Task: estimate the r²SCAN with a full core hole result for an O atom (neighbours Ga at 1.87 Å (which has 4 O), In at 2.15 Å (5 O), In at 2.19 Å (5 O); 2.86 Å from the defect) at an O vacancy (charge 0; the missing O was bonded to 3 In; nearest metals In at 1.8 Å, In at 2.3 Å, In at 2.3 Å, Ga at 3.6 Å and Zn at 3.6 Å) in a-InGaZnO4 at a low density of 5.53 g/cm³ (remark: such values missed their lab check; a learned potential made the glass).
Answer: E_onset(with defect) − E_onset(without defect) for the same atom's O K-edge absorption -0.40 eV and shift in the center of gravity of the O K-edge absorption relative to the same atom without the defect 0.06 eV